Calculated properties

Y3NiIn3Si2 (No. 157), neutral silicon interstitial (Si_i), 27-atom cell / OFR2 / density of states within about 0.4 eV of the Fermi level 0.468 states/eV per atom
MgOsO4 (Cmmm) / r²SCAN (remark: doubtful) / electron effective mass 4.00 m_e
BaV2P2 (I4/mmm), Mo substituting for V, 1 in 10 / AM05 / density of states within about 0.4 eV of the Fermi level 0.662 states/eV per atom
CuAuAl2Se4 (I-4) / PET-OMAD-S (machine-learned potential) / highest zone-centre vibration of the computed cell 354.1 cm⁻¹
(1 1 0) HfZrCSi surface (No. 123), 5.0 Å film / HSE06 / calculated band gap 0.0 eV
ZrNb2MoS8 (No. 156), neutral sulfur vacancy (V_S) (site 6 of 8), 36-atom cell / r²SCAN / net spin moment of the cell 6.678 μB / largest spin moment on one atom 0.500 μB
ZnTe (F-43m), Rh substituting for Zn, 1 in 16 / MACE-MPA-0 (machine-learned potential) / substitution energy 1.4 eV
(11-20) Ca2AsI surface (No. 166), 8.7 Å film / HSE06 / calculated band gap 1.9 eV
LiNbO2 (No. 160), tantalum-for-niobium substitution (Ta_Nb), 1 in 13 / AM05 (remark: doubtful: it includes the strain energy of another functional's geometry) / substitution energy 0.0 eV
(0 1 0) Ta11W surface (No. 65), 6.9 Å film / HISS (remark: doubtful: it includes the strain energy of another functional's geometry) / surface energy 2.9 J/m2
TaMo2ReSe8 (No. 25), neutral selenium vacancy (V_Se) (next to 2 Mo and 1 Re), 24-atom cell, from the pure elements / r2SCAN+rVV10 / formation energy 2.7 eV
ordered VW2.5Mo2.5 (No. 12), neutral vanadium vacancy (Vac_V), 36-atom cell, from the pure elements / r2SCAN+SOC (remark: doubtful: it includes the strain energy of another functional's geometry) / formation energy 4.1 eV
In5Al3As4Sb4 (No. 160), tellurium-for-antimony substitution (Te_Sb) (site 4 of 4), 1 in 12 / LDA / calculated gap between filled and empty levels 0.000 eV
Ti2HgBr4 (C2/m), neutral Ti vacancy, 28-atom cell, from the pure elements / AM05 (remark: doubtful: it includes the strain energy of another functional's geometry) / formation energy 1.6 eV
La2NbO5 (No. 87), neutral oxygen vacancy (V_O) (next to 1 Nb), 32-atom cell / r²SCAN (remark: doubtful) / net spin moment of the cell 0.500 μB / largest spin moment on one atom 0.122 μB
GeSi7C7Sn (No. 160) / HSE06 / formation energy 0.1 eV/atom